compound & symmetry & system & method & remark & result \\
\hline
Hf2PtAl2 & P4/mbm & neutral Pt interstitial, 40-atom cell & HSE06 hybrid DFT & - & DOS within ~0.4 eV of E$_F$ 0.210 states/eV per atom \\
YF$_3$ & P-3c1 & lanthanum-for-yttrium substitution (La$_{Y}$), 1/6 substitution & r2SCAN meta-GGA & - & calculated widest band gap in the vicinity of the Fermi level 7.338 eV; calculated energy separation between the highest filled and lowest empty states 7.338 eV \\
Pb$_3$SnS$_4$ & R-3m & neutral missing tin atom (V$_{Sn}$), 32 atoms per supercell, pure elements as reference & r2SCAN+rVV10 & doubtful: it includes the strain energy of another functional's geometry & E$_f$ 1.77 eV \\
(010) BaIr$_2$Sn$_2$ surface & Fddd & film thickness 5.8 Å & r2SCAN meta-GGA & - & average nearest-neighbor distance 2.786 Å; film thickness t from the outermost nuclear positions 4.001 Å; shortest interatomic distance d$_{min}$ 2.599 Å \\